Relaxed structures from a DFT study of Au on Al's site in InAl7N8 (Cm)

They can include metastable forms and reference structures, such as a clean host or a free molecule. Learned potentials proposed many of the starting structures, and made any amorphous part.

A periodic cell (Al27AuIn4N32), relaxed in HSE06 with forces of up to 0.21 eV/Å left:
64
Lattice="-5.0701 6.3149 5.4776 5.0701 6.3149 -5.4776 -5.1002 6.3149 -5.4806" pbc="T T T"
Al -0.038 11.036 -8.195
N -0.748 9.471 -7.421
Al -2.652 9.502 -7.333
Al -2.521 12.628 -7.292
N -0.607 12.623 -7.287
Al -2.629 15.801 -7.291
N -3.357 9.725 -5.578
In -5.072 6.336 -5.476
In -0.01 9.445 -5.476
N 2.094 9.466 -5.474
In -5.09 12.619 -5.458
N -2.989 12.664 -5.467
Al -0.048 12.617 -5.438
Al -5.117 15.789 -5.43
N -3.173 15.774 -5.44
Au -2.465 8.058 -4.604
Al 2.52 7.881 -4.518
N -5.767 8.005 -4.466
Al -2.572 11.088 -4.525
N -0.685 11.134 -4.47
Al -2.551 14.213 -4.518
N -5.758 14.317 -4.465
N -5.737 17.269 -4.466
N -0.43 7.668 -4.426
N -5.807 10.961 -4.449
N -3.192 4.722 -2.713
Al -0.021 4.752 -2.725
N 1.895 4.783 -2.739
Al -5.151 7.921 -2.71
Al 0.026 7.854 -2.654
N 1.927 7.881 -2.689
Al -5.11 11.029 -2.729
N -3.192 11.04 -2.713
Al -0.029 11.066 -2.722
Al -5.111 14.227 -2.722
N -3.197 14.228 -2.715
N -3.256 7.939 -2.497
N -0.714 12.629 -1.95
N -0.719 6.302 -1.929
N -5.818 9.488 -1.944
Al -7.572 12.617 -1.893
Al -2.524 3.153 -1.832
N -0.623 3.153 -1.841
Al -2.603 6.298 -1.8
Al -2.488 9.506 -1.795
N -0.572 9.468 -1.806
N -5.655 12.625 -1.828
Al -2.601 12.635 -1.834
N -8.055 12.451 -0.117
Al -0.114 3.193 0.02
N -3.172 6.309 0.042
In -5.055 9.437 -0.013
N -2.955 9.486 0.031
Al -5.054 12.542 0.006
N -3.122 12.612 0.009
Al -2.567 4.733 0.956
N -5.743 7.772 1.012
Al -2.535 7.897 0.954
Al -7.595 11.011 0.967
N -5.726 11.116 1.007
Al -2.515 11.059 0.955
N -3.194 4.741 2.748
Al -5.098 7.874 2.754
N -3.179 7.884 2.761

A periodic cell (Al27AuIn4N32), relaxed in DD-RSH-CAM with forces of up to 0.13 eV/Å left:
64
Lattice="-5.0701 6.3149 5.4776 5.0701 6.3149 -5.4776 -5.1002 6.3149 -5.4806" pbc="T T T"
Al -0.042 11.035 -8.194
N -0.752 9.473 -7.423
Al -2.654 9.506 -7.337
Al -2.522 12.627 -7.287
N -0.611 12.624 -7.286
Al -2.629 15.799 -7.291
N -3.362 9.73 -5.586
In -5.087 6.341 -5.475
In -0.004 9.452 -5.477
N 2.103 9.467 -5.482
In -5.09 12.618 -5.458
N -2.988 12.667 -5.463
Al -0.048 12.616 -5.435
Al -5.118 15.791 -5.422
N -3.172 15.774 -5.439
Au -2.439 8.08 -4.629
Al 2.509 7.885 -4.516
N -5.776 8.009 -4.463
Al -2.574 11.087 -4.53
N -0.689 11.138 -4.47
Al -2.547 14.214 -4.519
N -5.759 14.318 -4.462
N -5.738 17.27 -4.462
N -0.408 7.671 -4.426
N -5.808 10.959 -4.447
N -3.194 4.723 -2.71
Al -0.022 4.751 -2.726
N 1.892 4.784 -2.74
Al -5.163 7.92 -2.712
Al 0.025 7.851 -2.66
N 1.928 7.878 -2.681
Al -5.111 11.026 -2.73
N -3.192 11.04 -2.713
Al -0.029 11.064 -2.725
Al -5.113 14.23 -2.72
N -3.199 14.224 -2.715
N -3.268 7.933 -2.478
N -0.711 12.627 -1.957
N -0.718 6.3 -1.929
N -5.82 9.487 -1.946
Al -7.569 12.614 -1.897
Al -2.521 3.151 -1.837
N -0.623 3.151 -1.842
Al -2.599 6.29 -1.797
Al -2.485 9.511 -1.791
N -0.572 9.466 -1.802
N -5.655 12.624 -1.826
Al -2.596 12.634 -1.837
N -8.071 12.423 -0.127
Al -0.115 3.192 0.023
N -3.167 6.308 0.044
In -5.058 9.444 -0.009
N -2.955 9.489 0.031
Al -5.047 12.55 0.012
N -3.111 12.607 0.005
Al -2.563 4.726 0.955
N -5.74 7.772 1.011
Al -2.533 7.901 0.952
Al -7.593 11.007 0.973
N -5.727 11.125 1.008
Al -2.511 11.058 0.959
N -3.194 4.738 2.745
Al -5.099 7.873 2.752
N -3.179 7.882 2.76

A periodic cell (Al27AuIn4N32, charge -2), relaxed in DD-RSH-CAM:
64
Lattice="-5.0701 6.3149 5.4776 5.0701 6.3149 -5.4776 -5.1002 6.3149 -5.4806" pbc="T T T"
Al -0.028 11.035 -8.206
N -0.739 9.472 -7.455
Al -2.645 9.503 -7.332
Al -2.51 12.619 -7.276
N -0.615 12.597 -7.278
Al -2.619 15.795 -7.275
N -3.34 9.788 -5.646
In -5.047 6.359 -5.467
In -0.032 9.475 -5.495
N 2.108 9.486 -5.498
In -5.071 12.607 -5.472
Al -0.025 12.622 -5.438
N -2.972 12.662 -5.446
N -3.162 15.747 -5.423
Al -5.105 15.79 -5.425
N -0.183 7.73 -4.458
Al 2.436 7.882 -4.518
N -5.808 8.013 -4.456
Au -2.447 8.096 -4.503
Al -2.56 11.05 -4.536
N -0.673 11.164 -4.466
Al -2.534 14.206 -4.518
N -5.745 14.307 -4.469
N -5.725 17.268 -4.467
N -5.785 10.954 -4.449
N 1.9 4.789 -2.761
N -3.185 4.718 -2.711
Al -0.014 4.761 -2.738
Al -5.134 7.916 -2.701
Al 0.041 7.863 -2.688
Al -5.102 11.027 -2.728
N -3.187 11.032 -2.713
Al -0.016 11.061 -2.722
Al -5.105 14.22 -2.725
N -3.186 14.22 -2.714
N 1.957 7.872 -2.637
N -3.321 7.908 -2.371
N -0.701 12.63 -1.963
N -0.611 3.152 -1.854
N -0.714 6.309 -1.938
N -5.819 9.499 -1.94
Al -2.509 3.158 -1.833
Al -2.616 6.319 -1.799
Al -2.499 9.452 -1.815
N -0.563 9.466 -1.796
Al -7.588 12.6 -1.847
N -5.653 12.624 -1.835
Al -2.579 12.617 -1.839
N -8.087 12.392 -0.137
Al -0.071 3.178 0.027
In -5.03 9.46 -0.018
N -2.931 9.487 0.045
Al -5.048 12.582 0.013
N -3.086 12.574 -0.018
N -3.149 6.287 0.07
Al -7.608 11.037 0.941
Al -2.49 11.057 0.946
Al -2.545 4.713 0.955
N -5.722 7.784 1.003
Al -2.523 7.89 0.954
N -5.724 11.135 0.999
N -3.185 4.716 2.73
Al -5.085 7.872 2.749
N -3.171 7.877 2.755

A periodic cell (Al27AuIn4N32, net moment 2 μB), relaxed in DD-RSH-CAM:
64
Lattice="-5.0701 6.3149 5.4776 5.0701 6.3149 -5.4776 -5.1002 6.3149 -5.4806" pbc="T T T"
Al -0.041 11.032 -8.196
N -0.747 9.472 -7.429
Al -2.647 9.518 -7.342
Al -2.526 12.628 -7.291
N -0.615 12.619 -7.286
Al -2.629 15.793 -7.289
N -3.334 9.774 -5.605
In -5.096 6.329 -5.476
In -0.009 9.467 -5.482
N 2.1 9.471 -5.475
In -5.084 12.619 -5.461
N -2.984 12.679 -5.465
Al -0.045 12.621 -5.434
Al -5.117 15.786 -5.424
N -3.171 15.77 -5.437
Au -2.526 8.036 -4.646
Al 2.513 7.89 -4.519
N -5.766 8.013 -4.467
Al -2.564 11.103 -4.535
N -0.68 11.147 -4.466
Al -2.545 14.216 -4.516
N -5.759 14.315 -4.463
N -5.743 17.261 -4.463
N -0.419 7.703 -4.447
N -5.8 10.96 -4.448
N 1.893 4.786 -2.753
N -3.193 4.711 -2.703
Al -0.019 4.752 -2.726
Al -5.167 7.912 -2.711
Al 0.015 7.854 -2.673
N 1.922 7.878 -2.689
Al -5.112 11.025 -2.728
N -3.191 11.036 -2.716
Al -0.025 11.065 -2.723
Al -5.113 14.228 -2.721
N -3.197 14.223 -2.712
N -3.265 7.908 -2.481
N -0.712 12.627 -1.956
N -0.716 6.301 -1.932
N -5.816 9.482 -1.944
Al -7.572 12.613 -1.875
Al -2.518 3.146 -1.827
N -0.617 3.153 -1.839
Al -2.595 6.276 -1.794
Al -2.483 9.508 -1.797
N -0.574 9.466 -1.807
N -5.659 12.623 -1.822
Al -2.598 12.631 -1.838
N -8.077 12.423 -0.088
Al -0.089 3.2 0.021
N -3.164 6.306 0.045
In -5.061 9.449 -0.004
N -2.957 9.478 0.023
Al -5.054 12.558 0.015
N -3.114 12.609 0.006
Al -2.557 4.728 0.962
N -5.736 7.776 1.015
Al -2.533 7.895 0.957
Al -7.597 10.999 0.981
N -5.728 11.129 1.01
Al -2.515 11.055 0.951
N -3.189 4.738 2.756
Al -5.095 7.874 2.756
N -3.175 7.882 2.77

A periodic cell (Al27AuIn4N32, charge +1, net moment 1 μB), relaxed in DD-RSH-CAM:
64
Lattice="-5.0701 6.3149 5.4776 5.0701 6.3149 -5.4776 -5.1002 6.3149 -5.4806" pbc="T T T"
Al -0.037 11.041 -8.202
Al -2.613 9.486 -7.371
N -0.734 9.472 -7.442
Al -2.527 12.626 -7.289
N -0.613 12.624 -7.285
Al -2.636 15.798 -7.296
N -3.268 9.692 -5.565
N 1.935 6.315 -5.456
In 0.005 9.5 -5.507
N 2.113 9.464 -5.476
In -5.094 12.632 -5.472
N -2.992 12.653 -5.466
Al -0.043 12.634 -5.433
Al -5.124 15.786 -5.427
N -3.177 15.764 -5.444
N -0.523 7.746 -4.476
Au -2.575 7.874 -4.483
Al 2.539 7.893 -4.517
N -5.722 8.006 -4.458
N -5.777 10.956 -4.462
Al -2.539 11.114 -4.5
N -0.673 11.154 -4.465
Al -2.544 14.206 -4.52
N -5.759 14.318 -4.467
N -5.747 17.266 -4.463
N -3.189 4.724 -2.714
Al -0.021 4.759 -2.724
N 1.892 4.772 -2.72
Al -5.166 7.923 -2.68
Al 0.002 7.872 -2.667
N 1.906 7.878 -2.706
Al -5.103 11.025 -2.733
N -3.186 11.041 -2.708
Al -0.022 11.072 -2.725
Al -5.1 14.229 -2.733
N -3.19 14.231 -2.717
N -3.265 7.945 -2.443
N -0.72 12.635 -1.964
N -0.723 6.314 -1.949
N -5.828 9.492 -1.947
Al -7.562 12.608 -1.931
Al -2.512 3.151 -1.833
N -0.602 3.16 -1.828
Al -2.6 6.283 -1.777
Al -2.486 9.527 -1.765
N -0.576 9.477 -1.808
N -5.656 12.626 -1.838
Al -2.608 12.642 -1.835
N -8.077 12.392 -0.156
Al -0.107 3.188 0.022
N -3.163 6.304 0.05
In -5.064 9.458 -0.009
N -2.964 9.497 0.047
Al -5.073 12.564 -0.009
In -0.014 12.628 -0.016
Al -2.532 7.901 0.947
Al -2.543 4.727 0.952
N -5.738 7.786 1.012
Al -7.591 10.974 0.974
N -5.729 11.147 1.009
Al -2.525 11.063 0.968
N -3.188 4.735 2.737
Al -5.092 7.879 2.75
N -3.172 7.878 2.758

A periodic cell (Al27AuIn4N32, charge +1, net moment 3 μB), relaxed in DD-RSH-CAM:
64
Lattice="-5.0701 6.3149 5.4776 5.0701 6.3149 -5.4776 -5.1002 6.3149 -5.4806" pbc="T T T"
Al -0.039 11.035 -8.201
Al -2.615 9.491 -7.377
N -0.737 9.469 -7.443
Al -2.528 12.621 -7.291
N -0.619 12.615 -7.285
Al -2.63 15.795 -7.292
N -3.268 9.697 -5.578
N 1.949 6.306 -5.462
In 0.02 9.514 -5.517
N 2.123 9.472 -5.475
In -5.096 12.63 -5.472
N -2.994 12.653 -5.468
Al -0.043 12.634 -5.436
Al -5.124 15.785 -5.427
N -3.175 15.771 -5.442
N -0.433 7.762 -4.473
Au -2.561 7.941 -4.508
Al 2.527 7.895 -4.516
N -5.74 8.007 -4.464
N -5.773 10.955 -4.46
Al -2.534 11.118 -4.503
N -0.669 11.157 -4.465
Al -2.546 14.209 -4.519
N -5.761 14.316 -4.466
N -5.754 17.254 -4.46
N -3.191 4.714 -2.709
Al -0.024 4.758 -2.728
N 1.888 4.772 -2.73
Al -5.188 7.909 -2.691
Al 0.019 7.874 -2.667
N 1.918 7.876 -2.696
Al -5.108 11.023 -2.728
N -3.188 11.031 -2.714
Al -0.019 11.071 -2.723
Al -5.104 14.225 -2.73
N -3.193 14.224 -2.716
N -3.277 7.914 -2.466
N -0.723 6.316 -1.952
N -0.721 12.632 -1.97
N -5.821 9.486 -1.944
Al -7.57 12.617 -1.901
Al -2.511 3.145 -1.832
N -0.604 3.158 -1.834
Al -2.599 6.264 -1.776
Al -2.484 9.522 -1.771
N -0.579 9.474 -1.809
N -5.661 12.626 -1.826
Al -2.604 12.636 -1.838
N -8.114 12.426 -0.113
Al -0.111 3.184 0.019
N -3.162 6.302 0.048
In -5.073 9.462 -0.006
N -2.97 9.481 0.036
Al -5.056 12.572 -0.001
In -0.042 12.626 -0.011
Al -2.533 7.892 0.949
Al -2.539 4.73 0.962
N -5.741 7.785 1.011
Al -7.601 10.992 0.98
Al -2.526 11.055 0.96
N -5.736 11.156 1.007
Al -5.094 7.876 2.749
N -3.183 4.738 2.753
N -3.172 7.879 2.761

A periodic cell (Al27AuIn4N32, charge +1, net moment 1 μB), relaxed in DD-RSH-CAM:
64
Lattice="-5.0701 6.3149 5.4776 5.0701 6.3149 -5.4776 -5.1002 6.3149 -5.4806" pbc="T T T"
Al -0.033 11.052 -8.203
Al -2.609 9.49 -7.394
N -0.729 9.475 -7.448
Al -2.524 12.631 -7.291
N -0.606 12.635 -7.284
Al -2.639 15.801 -7.302
N -3.285 9.752 -5.613
N 1.927 6.328 -5.459
In -0.037 9.468 -5.496
N 2.088 9.454 -5.478
In -5.092 12.625 -5.463
N -2.99 12.655 -5.467
N -3.179 15.765 -5.452
Al -0.041 12.628 -5.431
Al -5.122 15.79 -5.426
N -0.604 7.714 -4.46
Al 2.548 7.89 -4.52
N -5.69 8.004 -4.459
N -5.788 10.947 -4.465
Al -2.535 11.122 -4.491
N -0.673 11.145 -4.466
Al -2.543 14.213 -4.526
N -5.759 14.321 -4.471
N -5.738 17.28 -4.469
Au -2.634 7.581 -4.323
N -3.188 4.743 -2.722
Al -0.024 4.762 -2.724
N 1.893 4.783 -2.725
Al -5.14 7.938 -2.663
Al -0.011 7.871 -2.659
N 1.896 7.88 -2.715
Al -5.102 11.025 -2.739
N -3.185 11.051 -2.707
Al -0.018 11.07 -2.728
Al -5.094 14.233 -2.741
N -3.188 14.237 -2.725
N -3.232 7.986 -2.402
Al -7.554 12.612 -1.958
N -0.718 12.637 -1.969
N -0.722 6.313 -1.936
N -5.83 9.498 -1.945
N -5.645 12.631 -1.852
Al -2.523 3.16 -1.839
N -0.613 3.162 -1.832
N -0.572 9.483 -1.804
Al -2.61 12.653 -1.836
Al -2.603 6.303 -1.75
Al -2.482 9.546 -1.748
N -8.006 12.429 -0.193
Al -0.105 3.192 0.011
In -5.054 9.456 -0.009
Al -5.085 12.558 -0.015
N -3.165 6.3 0.066
N -2.956 9.517 0.062
Al -2.557 4.718 0.95
Al -2.533 7.909 0.944
Al -7.586 10.975 0.948
N -5.739 7.783 1.007
N -5.725 11.14 1.007
Al -2.521 11.081 0.968
N -3.189 4.735 2.73
Al -5.094 7.884 2.744
N -3.175 7.885 2.747
In -5.049 6.307 5.439
